Calculated properties

monoclinic Y4Sc2InGaN8 (space group Cm, monoclinic) was studied in PBEsol, where its ΔE_f equals -1.38 eV per atom.
Within PBE, fergusonite YNbO4 (space group C2/c) (remark: doubtful: it includes the strain energy of another functional's geometry) is found to have a ΔE_f of -3.10 eV per atom.
CdI2-type platinum diselenide was studied in MACE-MPA-0 (machine-learned potential) (remark: doubtful: it includes the strain energy of another functional's geometry), where its ΔE_f equals -0.35 eV per atom.
Within PW91, Ga2Al2SbAs3 (space group Cm) (remark: doubtful: it includes the strain energy of another functional's geometry) is found to have a ΔE_f of -0.36 eV per atom.
IrPtSi2 (space group Pmc21) was studied in PET-OMat-S (machine-learned potential), where its ΔE_f equals -0.72 eV per atom.
wurtzite gallium phosphide was studied in PBEsol, where its ΔE_f equals -0.40 eV per atom. When GaP (sphalerite, F-43m) is measured, the formation enthalpy is -24.4 kcal/mol, or -0.529 eV/atom (298 K, dissociation pressure).
Within r²SCAN, rock-salt ZrC (space group Fm-3m) (remark: doubtful: it includes the strain energy of another functional's geometry) is found to have a ΔE_f of -1.07 eV per atom. As measured, ZrC (Fm-3m) has a formation enthalpy of -201.1 kJ/mol (298 K).
MgScGe2 (space group Amm2) was studied in PBEsol, where its ΔE_f equals -0.49 eV per atom.